Simulation summary

Crystal & System & Functional & Remark & Result \\
\hline
O_i in a-In-Ga-Zn-O (In:Ga:Zn = 1:3:6) & at a site where it rests at charge 0 as a peroxide ion, with O bonded to Zn at 1.92 Å, Zn at 1.95 Å, Zn at 2.24 Å, and O bonded to Zn at 1.98 Å, Zn at 2.10 Å, Fermi level at the conduction band minimum, against ½O2 & r2SCAN & a learned potential made the glass; not checked against measurements, and a related check on crystals missed; one site in one model; includes a lasting rearrangement of the glass & formation energy (charge -2) -0.79 eV \\
interstitial fluorine in amorphous InGaZnO$_{4}$ quenched at 3 K/ps & site occupied as fluoride at defect charge -1, F shared by two In cations 2.12 and 2.22 Å away, electron chemical potential at the CBM, ½F$_{2}$ reference state & HSE06 & a learned potential made the glass; not checked against measurements; one site in one model & formation energy (charge -1) -3.05 eV \\
near-interface V_O, SiO$_{2}$ on Si-strained Si$_{0.75}$Ge$_{0.25}$(001) & 0.3 Å into the Si0.75Ge0.25 from interface 1, at a site bonded to 2 Si, Fermi level at the VBM of Si0.75Ge0.25, against O2 molecules & r2SCAN & one site in one model; not checked against measurements & formation energy (charge 0) 5.16 eV \\
SiCl2OC(CH3)(CHC(CH3)(O)) adsorbed on Ru/Si-terminated CsCl-type RuSi(110) & - & RPBE//rev-vdW-DF2 & the same calculation in rev-vdW-DF2 missed its lab check & formation energy (against CH4(g), H2O(g), SiH4(g), HCl(g) and H2(g)) 4.45 eV \\
O vacancy near the interface of monoclinic ZrO$_{2}$ with its (001) face on amorphous SiO$_{2}$ & 1.5 Å into the monoclinic ZrO2 from interface 1, at a site bonded to 3 Zr, Fermi level at the VBM of monoclinic ZrO2, against O2 molecules & HSE06 & one site in one model; not checked against measurements & formation energy (charge +1) 2.62 eV; formation energy (charge 0) 6.63 eV; formation energy (charge -1) 11.53 eV; formation energy (charge -2) 17.03 eV \\
CH3CH2C(O)CHCHC adsorbed on Rh(211) & - & optB88-vdW//rev-vdW-DF2 & the same calculation in rev-vdW-DF2 missed its lab check & formation energy (against CH4(g), H2O(g) and H2(g)) 4.56 eV \\
SiClF$_{2}$ on the Si-terminated IrSi(011) surface (axes b < a < c) & - & r2SCAN+rVV10//rev-vdW-DF2 & the same calculation in rev-vdW-DF2 missed its lab check; some starts fell apart, so it may be short-lived & formation energy (against HF(g), SiH4(g), HCl(g) and H2(g)) -5.22 eV \\
AlCl₂ adsorbate on Mo(321) & - & optB88-vdW//rev-vdW-DF2 & the same calculation in rev-vdW-DF2 missed its lab check; some starts fell apart, so it may be short-lived & formation energy (against Al(s), HCl(g) and H2(g)) -4.94 eV \\
Mo((CH3)3CN)(N(CH3)2)2 adsorbed on Si-terminated tetragonal MoSi2(112) & - & RPBE//rev-vdW-DF2 & the same calculation in rev-vdW-DF2 missed its lab check & formation energy (against Mo(s), CH4(g), NH3(g) and H2(g)) 7.58 eV \\
Cl_i in a-In-Ga-Zn-O (In:Ga:Zn = 2:2:1) & at a site where it rests at charge -1 as a chloride ion, with Cl bonded to In at 2.60 Å, In at 2.61 Å, In at 2.65 Å, In at 2.86 Å, Fermi level at the conduction band minimum, against ½Cl2 & DD-PBE0 & a learned potential made the glass; not checked against measurements; one site in one model & formation energy (charge -1) -1.36 eV \\
adsorbed SiClF on Si-terminated Mo$_{5}$Si$_{3}$(110) & - & RPBE//rev-vdW-DF2 & the same calculation in rev-vdW-DF2 missed its lab check & formation energy (against HF(g), SiH4(g), HCl(g) and H2(g)) -2.26 eV \\
CHNH$_{2}$(ads) on nitrogen-terminated ε-TaN(10$\bar{1}$1) & - & RPBE//rev-vdW-DF2 & the same calculation in rev-vdW-DF2 missed its lab check & formation energy (against CH4(g), NH3(g) and H2(g)) 0.61 eV \\
N on O's site in amorphous In-Zn oxide (In:Zn = 1:5) & at an O site originally bonded to Zn at 2.00 Å, Zn at 2.11 Å, In at 2.15 Å, In at 2.21 Å, Fermi level at the conduction band minimum, against ½N2 and ½O2 & r2SCAN & a learned potential made the glass; not checked against measurements, and a related check on crystals missed; a single hole may be bound too weakly; one site in one model & formation energy (charge 0) 4.67 eV \\
CH2NC(CH3)NC adsorbed on Ru(10-15) & - & r2SCAN+rVV10//rev-vdW-DF2 & the same calculation in rev-vdW-DF2 missed its lab check & formation energy (against CH4(g), NH3(g) and H2(g)) 3.93 eV \\
Hf(N(CH3)2)Cp adsorbed on Si-terminated HfSi(210) (axes b < c < a) & - & RPBE//rev-vdW-DF2 & the same calculation in rev-vdW-DF2 missed its lab check & formation energy (against Hf(s), CH4(g), NH3(g) and H2(g)) 6.92 eV \\
AlF2 adsorbed on Al/Rh-terminated RhAl(110) & - & optB88-vdW//rev-vdW-DF2 & the same calculation in rev-vdW-DF2 missed its lab check & formation energy (against Al(s), HF(g) and H2(g)) -4.61 eV \\